Task: estimate the r²SCAN on r²SCAN+rVV10 geometries result for adsorbed atomic S on hydroxylated α-cristobalite SiO₂(101) (single silanols, 4.9 OH/nm²) (at a coverage of 0.61/nm²) (remark: at best metastable, as a reacted form is lower; a bond of the surface opens).
Answer: change in the vacuum energy level from the adsorbate-free to the adsorbate-covered surface 0.01 eV